DFT results

We ran r2SCAN-L on Mo1 Nb1 Si2 V1 (Cmmm, No. 65) (remark: doubtful: it includes the strain energy of another functional's geometry) and found that its energy of mixing from Nb2MoSi2 and V2MoSi2 in the P4/mbm structure is 17.85 meV/atom.